First-principles data

| Formula | System | Method | Remark | Result |
|---|---|---|---|---|
| amorphous indium gallium zinc oxide with an atomic ratio of In:Ga:Zn = 1:4:1 | O atom (neighbours Ga at 1.84 Å (which has 4 O), Ga at 1.89 Å (4 O), Zn at 1.96 Å (4 O)), melt-quench model no. 7, without defects, 1 eV smearing, energy calibration from the experimental ZnO peak position | r2SCAN with a full core hole | not checked against measurements; a learned potential made the glass | maximum cross-section σ_max of the 1st of 3 O K-edge absorption peaks 1.18 Mb; σ_abs at O K-edge peak 2 of 3 1.01 Mb; O K-edge XAS peak height (absolute cross section, 3rd of 3 peaks) 0.38 Mb |
| amorphous InGaZnO4 of low density (5.53 g/cm³) | O atom (neighbours Ga at 1.84 Å (which has 4 O), In at 2.07 Å (5 O), In at 2.15 Å (5 O)), defect-free, quenched sample 6, 1 eV broadening, energy scale calibrated to ZnO's measured peak | r2SCAN with a full core hole | not checked against measurements; a learned potential made the glass | maximum cross-section σ_max of the 1st of 5 O K-edge absorption peaks 0.85 Mb; σ_abs at O K-edge peak 2 of 5 0.86 Mb; O K-edge XAS peak height (absolute cross section, 3rd of 5 peaks) 0.77 Mb; σ_abs at the 4th of 5 O K-edge maxima 0.37 Mb; σ_abs at the 5th of 5 O K-edge maxima 0.44 Mb |
| amorphous gallium zinc oxide with an atomic Ga:Zn ratio of 5:1 | O atom (neighbours Ga at 1.86 Å (which has 4 O), Ga at 1.91 Å (4 O), Ga at 2.06 Å (5 O); 1.6 Å from the defect) at an O vacancy (charge +2; the missing O was bonded to 2 Ga and 1 Zn; nearest metals Ga at 2.0 Å, Ga at 2.1 Å, Zn at 2.5 Å, Ga at 3.6 Å and Zn at 3.7 Å), 1 eV line broadening, absolute energy scale set by the measured peak of ZnO | r2SCAN with half a core hole | not checked against measurements; a learned potential made the glass | maximum cross-section σ_max of the 1st of 4 O K-edge absorption peaks 1.32 Mb; σ_abs at O K-edge peak 2 of 4 0.77 Mb; O K-edge XAS peak height (absolute cross section, 3rd of 4 peaks) 0.70 Mb; σ_abs at the 4th of 4 O K-edge maxima 0.57 Mb |